Computed values

| formula | space group | system | functional | lattice thermal conductivity within one 100 nm grain (a) [W/(m K)] | lattice thermal conductivity within one 100 nm grain (b) [W/(m K)] | lattice thermal conductivity within one 100 nm grain (c) [W/(m K)] |
|---|---|---|---|---|---|---|
| Ti2VO4 | Fdd2 | at 300 K | r2SCAN+U | 6.4 | 5.3 | 8.2 |
| RhY3O6 | #148 | T = 300 K | r²SCAN | 7.2 | 7.2 | 4.9 |
| MgGa2SiN4 | I-42m | at 600 K | r²SCAN | 18 | 18 | 15 |
| ScAgP2O7 | #5 | T = 300 K | r²SCAN | 2.4 | 1.7 | 2.8 |
| ScTlTe2 | #166 | T = 300 K | r2SCAN+rVV10 | 1.1 | 1.1 | 0.67 |
| Na3Ca2TaO6 | Fddd | at 600 K | r²SCAN | 2.0 | 1.9 | 1.8 |
| FeSeS | #31 | T = 600 K | r²SCAN | 12 | 8.6 | 9.3 |
| GaInSeS | #164 | T = 300 K | r2SCAN+rVV10 | 10 | 10 | 0.69 |
| Sc5CsS8 | #12 | T = 300 K | r²SCAN | 1.5 | 4.2 | 1.1 |
| cadmium metagermanate ilmenite | - | T = 600 K | r²SCAN | 3.5 | 3.5 | 2.6 |
| Ti2Zn2SrO7 | #44 | T = 600 K | r²SCAN | 3.4 | 2.2 | 2.1 |
| Pd3V2S8 | P-3m1 | at 300 K | r2SCAN+rVV10 | 1.9 | 1.9 | 1.2 |
| magnesium zirconate | #161 | T = 600 K | r²SCAN | 3.8 | 3.8 | 3.9 |
| MgCaSe2 | #166 | T = 300 K | r²SCAN | 4.2 | 4.2 | 4.5 |
| In4Sc2O9 | #165 | T = 300 K | r²SCAN | 5.2 | 5.2 | 4.9 |
| CaZnGeO4 | Cmcm | at 600 K | r²SCAN | 3.4 | 3.1 | 7.1 |
| YCe2Rb3Te6 | #12 | T = 600 K | r2SCAN+rVV10 | 1.2 | 1.1 | 0.81 |
| In2BaP2 | #194 | T = 300 K | r2SCAN+rVV10 | 4.7 | 4.7 | 2.6 |
| β-pentalithium aluminate | - | T = 300 K | r²SCAN | 7.3 | 6.3 | 6.0 |
| Co4ZnO8 | #12 | T = 300 K | r2SCAN+U | 11 | 12 | 4.6 |
| RuGaSbO6 | #102 | T = 300 K | r²SCAN | 14 | 14 | 17 |
| GaSr3N3 | #176 | T = 300 K | r²SCAN | 2.7 | 2.7 | 4.3 |
| Zr2ZnSrN4 | #63 | T = 300 K | r²SCAN | 3.8 | 2.1 | 2.1 |
| SbO5P | #15 | T = 300 K | r²SCAN | 4.5 | 3.8 | 6.1 |
| rhombohedral gadolinium chromium borate | - | T = 300 K | r2SCAN+U | 5.5 | 5.5 | 6.1 |
| SrCaO4 | #5 | T = 300 K | r²SCAN | 4.3 | 4.3 | 3.5 |
| HfCu4Te4 | #121 | T = 300 K | r2SCAN+rVV10 | 2.1 | 2.1 | 1.6 |
| ScYN2 | #166 | T = 600 K | r²SCAN | 5.8 | 5.8 | 5.0 |
| In2GaAs3 | I-4m2 | at 300 K | r2SCAN+rVV10 | 7.2 | 7.2 | 4.3 |
| Ga2InF9 | #150 | T = 600 K | r²SCAN | 1.6 | 1.6 | 2.7 |
| VMnMg6O8 | #123 | T = 300 K | r2SCAN+U | 14 | 14 | 8.8 |
| BaSrAuN | Cmcm | at 300 K | r2SCAN+rVV10 | 1.5 | 0.32 | 0.92 |